| Crystal | Symmetry | Method | Remark | Result |
|---|---|---|---|---|
| BaAs3 | P21/c | rMS-RPBEl | doubtful: it includes the strain energy of another functional's geometry | ΔHf -0.66 eV/atom |
| TaAu2Pd | Pmmn | LAK | - | N(E) within ~0.2 eV of EF 0.498 states/eV per atom |